Ru(0001)-(2×2) with 0.25 ML of O in hcp sites, C atom (bonded to 2 O and C) of intact adsorbed acetic acid, coverage = 0.99/nm2
functional: PBEsol ΔSCF on r2SCAN+rVV10 geometries
remark: not checked against measurements
C 1s core-level shift relative to C bonded to 2 O and one C in gas-phase AcOH after adding the work function of the adsorbate-free surface: -2.29 eV